Simulation summary

amorphous Ga-Zn-O with Ga:Zn = 1:1, O atom (bonded to 2 Ga and 1 Zn; 2.87 Å from the defect) at interstitial H (charge +1; as a hydroxyl; nearest metals Ga at 2.4 Å, Zn at 2.4 Å, Ga at 3.0 Å, Zn at 3.1 Å and Zn at 3.5 Å) / HSE06 on r2SCAN geometries (remark: such values missed their lab check; a learned potential made the glass) / quadrupole coupling C_Q of ¹⁷O: 5.46 MHz
InAlP2 (P-4m2) doped with tin to 3.4×10²⁰ cm⁻³ (3.12% of the aluminum sites), chemically ordered alloy, periodic neutral impurities, r2SCAN lattice of the undoped host, spin-orbit coupling neglected / DFT (r2SCAN) (remark: not checked against measurements; its carriers are neither clearly free nor bound) / magnetic moment per dopant: 0.82 μB / magnetic moment on Sn: 0.13 μB / magnetic moment on Sn's neighbors: 0.27 μB
reaction Cu(P(CH3)3)(Cp)* → Cu(cyclo[CCHCHCHCH])(P(CH3)3)* + H* on Al-terminated θ-CuAl2(001) precovered with 6.6 CH3 per nm², 1.83 nm² surface supercell / r2SCAN+rVV10//rev-vdW-DF2 (remark: the same calculation in rev-vdW-DF2 missed its lab check on clean surfaces' barriers; the layer rearranges into a higher form than its reference, and a lower one may exist; it binds differently on the clean surface) / energy of the transition state less that on the clean surface, both relative to the gas: 1.38 eV
Cu in Fm-3m, ordered alloy with molybdenum at a site fraction x = 1/16 on the copper sublattice, Cu15Mo (neutral, Im-3m), loaded in tension along [110] with the transverse and shear stresses relaxed / DFT (r2SCAN) (remark: run without spin, though a magnetic state lies lower at the highest stress) / volume change (at 1% tensile strain): 0.3 % / volume change (at 2.5% tensile strain): 0.6 % / volume change (at 5% tensile strain): 1.1 % / volume change (at 6.2% tensile strain): 1.2 % / volume change (at 6.9% tensile strain): 1.2 % / volume change (at 7.5% tensile strain): 1.2 %
In/Ta co-substituted rutile TiO2 (1 In and 1 Ta per 16 f.u., each replacing one Ti), lowest-energy configuration in the search, zero-stress geometry, symmetry Cm, a ≤ b along the parent rutile axes / DFT-PBEsol (remark: the same calculation in PBEsol on the r2SCAN+rVV10 structure missed its lab check; the rutile cell can't hold a distortion that may lower it) / optical permittivity along a: 6.86 / optical permittivity along b: 6.86 / optical permittivity along c: 8.05
amorphous Ga-Zn-O with Ga:Zn = 5:1, Ga atom (bonded to 4 O at 1.84 to 1.88 Å) (the higher in coupling of 2 such), undefected host, quenched structure no. 3 / DFT (r2SCAN) (remark: such values missed their lab check; a learned potential made the glass) / quadrupole coupling C_Q of ⁷¹Ga: 24.7 MHz / field-gradient asymmetry η: 0.41
gaseous Mo(SiHF2)Cp(CO)3 / ωB97X-D3(BJ) / dipole moment: 4.53 D
HfZrO4 in Pc, Ti replacing Hf neighboring Al replacing Hf, polar orthorhombic phase, Hf and Zr in alternate (001) planes, charge -2, spin 1/2, about C1 symmetry, nucleus: O with 1 Ti at 2.07 Å, 1 Zr at 2.10 Å and 1 Hf at 2.13 Å, 2.07 Å from the atom with the most spin / hybrid DFT (HSE06) / principal ¹⁷O hyperfine value (smallest in size): -0.21 MHz / principal ¹⁷O hyperfine value (middle in size): 5.51 MHz / principal ¹⁷O hyperfine value (largest in size): 6.79 MHz / core-polarization part of the isotropic ¹⁷O hyperfine coupling: 0.21 MHz
Ge(100)-(2×1) surface with one OH and one H per dimer (all OH on the same side of the dimer row), etch step (*Ge)2(*GeH)Ge(OH) + HBr(g) → (*Ge)2(*GeH)GeBr + H2O(g) (HBr replacing OH), reacting Ge with initial Ge–O 1.80 Å and Ge–Ge 2.44, 2.45, 2.52 Å, 1.80 Å bond cleaved, 1.28 nm² supercell / HSE06-D3(BJ)//r2SCAN+rVV10 with a ωB97M-V cluster correction (remark: not checked against measurements) / reaction energy (from the separated reactants to the separated products): -0.84 eV / reaction energy (from the separated reactants to the adsorbed products, before desorption): -1.41 eV / desorption energy of the gaseous product: 0.57 eV
bare bixbyite In2O3(111), F atom (bonded to Mo, and to In of the surface; one of 2 alike) of intact adsorbed MoF6, coverage 0.56 per nm² / PBEsol ΔSCF on r2SCAN+rVV10 geometries (remark: not checked against measurements; partly dissociated, with a bond stretched by over 18%; at best metastable, as a reacted form is lower; a bond of the surface opens) / core-level F 1s binding-energy shift (relative to F bonded to Mo in gaseous MoF6): -4.07 eV
cubic diamond (C), substitutional Ru, charge +1, spin 1/2, about D2d symmetry, nucleus: C with 4 C at 1.54 to 1.56 Å, 2.96 Å from the atom with the most spin, mean of 8 alike / r2SCAN on HSE06 geometries (remark: not a gapped ground state in this method; in a test radical the isotropic part was over 25% off the all-electron value) / isotropic ¹³C hyperfine coupling a: -1.03 MHz / axial ¹³C hyperfine coupling b (A∥ = a + 2b): 0.32 MHz
magnesium and tungsten co-doped o-Hf0.5Zr0.5O2 (Pbcn), dopant contents 3.12% Mg and 3.12% W of cation sites, σ = 0, single SQS configuration, Hf15Zr15MgWO64 / DFT (r2SCAN) (remark: not checked against measurements) / shortest edge of the pseudocubic cell: 4.931 Å / middle edge of the pseudocubic cell: 5.221 Å / longest edge of the pseudocubic cell: 5.728 Å